First-principles data

formula	symmetry	case	functional	volume [Å³ per atom]
Hf₅Te₄	I4/m	+1% biaxial strain in the (001) plane	PET-MAD-S 1.6 (machine-learned potential)	24